Compound  Symmetry  Theory  Result
C14H8Cl2N2O  P-1  r2SCAN+rVV10  energy separation between the two highest valence bands 0.00 eV
CuSc2(P2O7)2  P2_1/c  r²SCAN  K0 53 GPa
CaPdPtIn2  P4/nmm  r²SCAN  Pd quadrupolar coupling constant CQ (absolute value) 73.8 MHz; position of the highest-frequency peak in the palladium NQR spectrum 22.1 MHz
Li4Ba2TlBi3  P-4m2  r2SCAN+rVV10  net μ_spin (SOC) 0.63 μB per formula unit
Nd4MgIr  F-43m  r²SCAN  interband ε2 at 0.5 eV 87; interband ε2 at 0.75 eV 67; interband ε2 at 1 eV 51; interband ε2 at 1.25 eV 31; interband ε2 at 1.5 eV 25; interband ε2 at 2 eV 21
Ca6In5N  R-3c  r²SCAN  E_form -0.7 eV atom⁻¹
Sr2WN3  P-1  r²SCAN  tungsten 5d occupation number per atom 3.9; mean energy of the filled tungsten 5d states measured from the valence band edge -4.05 eV; nitrogen 2p occupation number per atom 4.3; mean energy of the filled nitrogen 2p states measured from the valence band edge -3.39 eV
Co2Se2ICl  Pmm2  r2SCAN+rVV10  EFG Vzz (I) -39.8 ×10²¹ V/m²; I-site field-gradient asymmetry parameter 0.04; I quadrupolar coupling constant CQ (absolute value) 662 MHz; position of the highest-frequency peak in the iodine NQR spectrum 199 MHz; EFG Vzz (Cl) -12.5 ×10²¹ V/m²; Cl-site field-gradient asymmetry parameter 0.40
CuAm2(SO4)2(TeO3)2  P-1  r²SCAN  E_form -1.8 eV atom⁻¹
Sr3In5  Cmcm  r²SCAN  cell volume per atom 31 Å³ per atom
C9H27Si3Sn  R32  r2SCAN+rVV10  EFG Vzz (Sn) 9.08 ×10²¹ V/m²; Sn-site field-gradient asymmetry parameter 0.00; EFG Vzz (Si) 1.88 ×10²¹ V/m²; Si-site field-gradient asymmetry parameter 0.14
Heusler YAu2In  -  r²SCAN  K0 101 GPa
LiBr3  R-3m  HSE06  calculated E_gap 2.2 eV
AlAm3O5  I4/mcm  HSE06  calculated E_gap 0.0 eV
Fe3IrAl4  Pmmm  r²SCAN  total magnetic moment per atom 0.2 μ_B/atom
K2NaMgF6  Fm-3m  r²SCAN  400–700 nm absorption cross section per volume of a sphere in water in the small-particle limit 0.70 μm²/μm³; 700–1350 nm absorption cross section per volume of a sphere in water in the small-particle limit 4.0 μm²/μm³